{"formula": "ordered Ga0.375Al0.625As", "sg": "No. 160", "case": "fixed Ga3Al5P8 cell", "xc": "r²SCAN0+SOC", "calculated minimum direct band gap [eV]": 3.355}
{"formula": "B2NP", "sg": "No. 156", "case": "at p = 4 GPa", "xc": "LDA (VWN)", "remark": "doubtful: the gap is so narrow that the bands may be crossed or inverted", "calculated minimum direct band gap [eV]": 1.129}
{"formula": "Ga2S2Te", "sg": "No. 9", "case": "uniaxial strain ε = -3% along [100]", "xc": "B1WC", "calculated minimum direct band gap [eV]": 2.642}
{"formula": "Ag2CuPS4", "sg": "No. 82", "xc": "rSCAN", "calculated minimum direct band gap [eV]": 1.594}